Simulation summary

Compound; Case; Functional; Remark; Copper 2p3/2 electron binding energy below the Fermi level after calibration against a single experimental peak [eV]; Cu 2p3/2 chemical shift referenced to the substrate's own Cu 2p3/2 line [eV]; ΔBE_initial(Cu 2p3/2) vs. substrate peak [eV]; Relaxation contribution to the Cu 2p3/2 chemical shift with respect to the substrate peak [eV]
Cu(111) (clean surface); "surface Cu atom (bonded to 9 Cu, and to C of the adsorbate; 0.1 Å above the adsorbate-free surface's top heavy atom; one of 3 alike) beside the adsorbed product of the step Mo(CO)6 → Mo(CO)5* + CO*, at a coverage of 1.14/nm²"; r2SCAN ΔSCF on r2SCAN+rVV10 geometries; "its lab check passed, but had no case like this; the product may have lower forms"; 933.01; 0.20; 0.25; -0.05